Calculated properties

r2SCAN meta-GGA gives the Mo/F/Mo sandwich with bcc (110) leads and an F coverage of 12.5 atoms/nm² (from bottom to top, no twist between close-packed directions) (remark: an idealized interface; a lower structure may exist) a Q_Bader/A of the F of -9.3 e/nm².
r2SCAN meta-GGA gives the C11b MoSi2(110) / 11.3 F atoms per nm² / C11b MoSi2(110) junction (listed from the bottom up, close-packed rows parallel) (remark: an idealized interface) a Q_Bader/A of the F of -10.1 e/nm².
r2SCAN meta-GGA gives the bcc Mo(110) / 7.8 F atoms per nm² / fcc Cu(111) junction (listed from the bottom up, matched at 11:14 surface cells, strained by up to 1.7%, each crystal's close-packed rows turned from the last one's by 4°) (remark: an idealized interface) a Q_Bader/A of the F of -5.6 e/nm².
r2SCAN meta-GGA predicts that fcc-Rh(111)/F/fcc-Rh(111) with an interfacial F areal density of 12.4 nm⁻² (layers listed bottom-up, with close-packed rows aligned and the two leads in twin orientation) (remark: an idealized interface) has a Q_Bader/A of the F of -7.7 e/nm².
r2SCAN meta-GGA gives the MnP-type NiSi(010) / 7 F atoms per nm² / MnP-type NiSi(010) junction (listed from the bottom up, close-packed rows parallel) (remark: an idealized interface; a lower structure may exist) a Q_Bader/A of the F of -6.3 e/nm².